When WReSTe3 (P3m1) is calculated with DFT-LDA (remark: doubtful: it includes the strain energy of another functional's geometry), the enthalpy of formation is -0.08 eV per atom.
When Mo2S3Se (P3m1) is calculated with DFT (PBE) (remark: doubtful: it includes the strain energy of another functional's geometry), the enthalpy of formation is -0.81 eV per atom.